Simulation summary

According to RPBE, Pb/RuAl(110) (single adatom, bare surface) (remark: the same calculation in r2SCAN+rVV10 missed its lab check on metal adatoms) has an adsorption energy relative to the free atom (negative = bound) of -3.435 eV.
At the HSE06 on r2SCAN geometries level, an O atom (bonded to 4 Zn at 2.02 to 2.06 Å) in a-InGaZnO (In:Ga:Zn = 1:3:6) (no defects, quench #8) (remark: such values missed their lab check; a learned potential made the glass) shows a C_Q(¹⁷O) of -1.53 MHz.
According to binary-encounter-Bethe (BEB) theory on G0W0 levels//ωB97X-D3(BJ), gaseous SiCl2(PH3) (name: dichloro(phosphine)silicon) (remark: not checked against measurements) has an energy of the electron-impact ionisation cross-section maximum of 61 eV.
According to PW6B95-D3(BJ)//ωB97X-D3(BJ), the gas-phase protolysis TiCpCl2F + HF → TiCpClF2 + HCl (remark: the same calculation in ωB97M-V missed its lab check on activation energies) has a Δ‡H at 298 K (singlet PES, referenced to separated reactants) of 25.5 kJ/mol.
At the HSE06-D3(BJ)//r2SCAN+rVV10 with a ωB97M-V cluster correction level, the etch step I(g) → I (on its neighbour Ge), with the surface's Ge-Ge (the named bond) parted, which frees GeI3 (the first reaction of I• near the Ge-Ge back bond of (*Ge)GeI3) on Ge(111) with one H on each top Ge atom (simulation cell with a 1.25 nm² cross-section parallel to the surface) (remark: r2SCAN+rVV10 missed its lab check on barriers; a barrierless path may exist; a lower path may exist; another bond may react more easily; semilocal DFT tends to lower or remove radicals' barriers; without the halogen atom's spin-orbit coupling) shows an E_TS relative to the separated reactants of 0.55 eV.
At the HSE06//r2SCAN+rVV10 level, the reaction HCl(g) → Cl(surface) + 1/2 H2(g) on rearranged form of bare β-Si3N4(0001), after adsorbing 9.3 Cl per nm² (1.50 nm² cell) (remark: not checked against measurements; a rebuilt layer, which a real surface needn't reach; its edge-sharing tetrahedra may be unusually reactive) shows an average reaction energy from zero to this coverage of -0.55 eV.
According to r2SCAN, an In atom (bonded to 5 O and 1 H; to 5 O without the defect; 2.01 Å from the defect) at interstitial H (charge -1; as H on metal; nearest metals Zn at 1.6 Å, Zn at 1.9 Å, In at 2.0 Å, Zn at 2.2 Å and In at 3.4 Å) in a-InGaZnO (In:Ga:Zn = 5:1:6) (remark: not checked against measurements; a learned potential made the glass; usually not the lowest form at this charge; without the cell's charged background, about 0.2 eV higher per unit of positive charge; with the core hole its sign may differ) has an In 1s binding energy shift without final-state effects, relative to the In average in the defect-free film of -0.08 eV and an initial-state In 1s core-level shift (CLS) from the same atom's binding energy in the pristine structure of -0.02 eV.
At the RPBE on rescaled r2SCAN geometries level, P trapped at a vacancy of Si in NbSi2 in P6222 (remark: not checked against measurements) shows a log10 of the vacancy-to-host-atom ratio at which half of the phosphorus is trapped at 100 °C of -73.6, a log10 of the vacancy-to-host-atom ratio at which half of the phosphorus is trapped at 400 °C of -41.2 and a log10 of the vacancy-to-host-atom ratio at which half of the phosphorus is trapped at 800 °C of -26.1.
According to HSE06, substitutional molybdenum on the aluminum site in 2H-aluminum nitride (charge +1, spin 1, about C3v symmetry, nucleus: N with 3 Al at 1.90 to 1.92 Å and 1 Mo at 1.96 Å, 1.96 Å from the atom with the most spin, mean of 3 alike) has a local p-channel spin population (PAW-sphere projection) of 0.019 electrons.
According to RPBE//rev-vdW-DF2, HCOOH* → COOH* + H* on Ru(0001) precovered with 0.6 cymene nm⁻² (1.59 nm² cell, cymene: p-cymene) (remark: not checked against measurements) has a reaction energy for separately adsorbed reactants and products of -0.65 eV.
According to RPBE, IrAl(110)/SiO2(0001) coincidence interface (α-quartz, O-terminated), Cl on Al site (Γ = 1/1.27 atoms/nm², 10:6 interface supercell, twisted by 0°, SiO2 lattice strained 1.4% and -0.6%) (remark: the same calculation in r2SCAN missed its lab check; an idealized interface, with no sites tried inside the SiO2; the partner has distorted; a lower, rearranged form isn't counted; the conductor would break within itself first; the fracture surfaces are metastable; the bare oxygen-rich face may have a lower form) has a ΔW_sep per solute atom (Rice-Wang), solute on the IrAl fracture surface, negative for embrittlement of -3.25 eV.
At the r2SCAN+rVV10 level, hydroxylated MgO(111) with 13.1 bridging OH/nm², plus 6.6 adsorbed HCl/nm² (simulation cell with a 0.92 nm² cross-section parallel to the surface) (remark: a rebuilt layer, which a real surface needn't reach; from a provisional projection) shows a mean ICOHP in the starting surface of the magnesium–oxygen back bonds that remain intact, surface Mg subsequently bonded to 1 added Cl of -1.42 eV and a mean ICOHP of remaining magnesium–oxygen back bonds after the modification at surface Mg attached to 1 added Cl of -1.38 eV.
At the r2SCAN level, an O atom (bonded to 4 In; 3.52 Å from the defect) at an O vacancy holding one H (charge +1; as H on metal; the missing O was bonded to 2 In and 1 Ga; nearest metals Ga at 1.9 Å, In at 2.1 Å, In at 2.7 Å, In at 3.3 Å and In at 3.5 Å) in amorphous In-Ga mixed oxide with a molar In-to-Ga ratio of 2:1 (remark: not checked against measurements; a learned potential made the glass; without the cell's charged background, about 0.2 eV higher per unit of positive charge; with the core hole its sign may differ) shows an O 1s binding energy shift without final-state effects, relative to the O average in the defect-free film of -0.40 eV and an initial-state O 1s core-level shift (CLS) from the same atom's binding energy in the pristine structure of 0.01 eV.
At the PBE0-D3(BJ)//ωB97X-D3(BJ) level, the reactant complex of the gas-phase ligand exchange Sn(N(CH3)2)4 + Zn(C2H5)2 → Sn(N(CH3)2)3(C2H5) + Zn(N(CH3)2)(C2H5) (in the singlet electronic state) (remark: not checked against measurements) shows a relative enthalpy ΔH at 298 K (isolated reactants taken as zero) of -49.0 kJ/mol.
At the HSE06-D3(BJ)//r2SCAN+rVV10 level, the etch step (*NH)2(*O)Si(OH) + HF(g) + H2O(g) → (*NH)2SiF(OH) + *OH + H2O(g) (HF breaking the Si-O back bond, with H2O as the proton's relay) on amorphous Si2N2O with 1.7 NH2, 3.4 OH and 3.4 NH per nm² (at the Si that starts bonded to O at 1.62, O at 1.66, N at 1.70 and N at 1.73 Å, whose 1.66 Å bond breaks, 1.18 nm² cell) (remark: its edge-sharing tetrahedra may be unusually reactive; one patch of a glass that a learned potential made; one site of one small amorphous model; the surface is metastable, as it has a lower form) shows a theoretical HOMO–LUMO gap of the thin slab after the step (including surface states, any gaseous product removed) of 5.23 eV, a highest occupied energy level of the slab relative to vacuum after the reaction step and removal of any gaseous product of -6.65 eV and a lowest unoccupied energy level of the slab relative to vacuum after the reaction step and removal of any gaseous product of -1.42 eV.
At the HISS level, DB_As + H (As back-bonded to 2 Ga and 1 In) near the Al2O3/In0.5Ga0.5As(110) interface (0.6 Å deep in In0.5Ga0.5As, from interface 1 at its top (110) face bordering Al2O3) (remark: one site in one model; a lower structure may be missing; includes a wider rearrangement of the stack; the carrier is trapped on other atoms nearby; the same calculation in HSE06 missed its lab check) shows a thermodynamic charge transition level ε(+2/+1) referenced to the In0.5Ga0.5As valence band maximum of 0.00 eV.
According to DD-r2SCAN, substitutional carbon on the oxygen site adjacent to substitutional tantalum on the zirconium site in monoclinic zirconia in P2_1/c, #14 (charge-state-specific ground-state geometry) (remark: not checked against measurements) has a minimum principal component of the elastic dipole tensor, charge state -1, Fermi level at the valence band maximum (positive for expansion) of -1.8 eV, a middle of the three eigenvalues of the elastic dipole P, charge state q = -1, Fermi level pinned at the VBM, P > 0 for expansion of 1.9 eV and a largest principal elastic dipole component, q = -1, Fermi level referenced to and set at the VBM (positive sign for lattice dilation) of 5.4 eV.
At the HSE06 level, a Si atom (bonded to 1 O at 1.66 Å and 3 Si at 2.38 to 2.47 Å; 2.0 Å from the defect's centre; 0.4 Å into the Si0.75Ge0.25 from the Si0.75Ge0.25/SiO2 interface at the channel's upper face) at an O vacancy with added F (charge -1; 0.6 Å into the amorphous SiO2 from the Si0.75Ge0.25/SiO2 interface at the channel's upper face) in a stack of HfO2/SiO2 on Si0.75Ge0.25(001) strained to Si (remark: one small model of the interface; the alloy is an ordered stand-in) shows a ground-state IAO charge of Si of 0.52 e.
At the r2SCAN+rVV10 level, a W atom (in F5W; bonded to 5 F, and to 3 Pd of the surface) of the adsorbed product of the step WF6 → WF5* + F* on bare Pd(111) (coverage 0.95 per nm²) (remark: the product may have lower forms) shows a d_min(W–F) of 1.87 Å, a largest bonded W–F distance of 1.89 Å, a shortest W–Pd_surf bond distance of 2.68 Å, a distance from W to the farthest surface Pd atom bonded to it of 2.69 Å and a z − z(top heavy atom of the adsorbate-free surface) of 2.2 Å.
According to r2SCAN on r2SCAN+rVV10 geometries, a surface O atom (bonded to 2 Ti, and to Si of the adsorbate; 0.7 Å below the adsorbate-free surface's top heavy atom) beside intact adsorbed Si(nPr)Cl3 on anatase TiO2(001) hydroxylated to 4.7 terminal OH groups/nm² (areal coverage of 0.78 per square nanometer) (remark: the real surface's full reconstruction is left out) has an O Bader charge (ground state) of -1.45 e and a net Bader charge of the core-ionized oxygen atom, core-hole charge included of -0.88 e.
At the r2SCAN level, the substitutional-interstitial Mn-N pair (Mn on the Cu site) in copper dialuminide in I4/mcm, #140 (θ phase, supercell of 96 sites, pair separation 2.98 Å, 2 common host neighbours, N coordinated by 4 Al) shows an excess relaxation volume of the pair over the two separated defects combined of -0.1 Å³, a largest displacement among the host lattice atoms of 0.18 Å, a net Bader charge of manganese of -1.60 e, a shortest manganese-copper distance of 2.41 Å, a displacement of Mn from the ideal lattice site of 0.04 Å and a net Bader charge of nitrogen of -2.38 e.
At the PBEsol level, Y-substituted perovskite BaTiO3 (1 Y_Ti + 1 H_i per 8 f.u.) (most favorable arrangement found, P1 symmetry, no external stress) (remark: not checked against measurements) shows a theoretical band gap of 2.43 eV.
At the CCSD(T)//ωB97X-D3(BJ) level, the gas-phase dissociative ionization e⁻ + BCl2(OtBu) → BCl(OtBu) + Cl⁺ + 2 e⁻ (remark: not checked against measurements) shows a 0 K thermochemical limit for the reaction of 17.94 eV.
According to HSE06, substitutional boron on the silicon site adjacent to a carbon self-interstitial in 4H-silicon carbide (charge-state-specific ground-state geometry) (remark: not checked against measurements) has a minimum principal component of the elastic dipole tensor, charge state -1, Fermi level at the valence band maximum (positive for expansion) of -11.4 eV, a middle of the three eigenvalues of the elastic dipole P, charge state q = -1, Fermi level pinned at the VBM, P > 0 for expansion of -1.3 eV and a largest principal elastic dipole component, q = -1, Fermi level referenced to and set at the VBM (positive sign for lattice dilation) of 21.1 eV.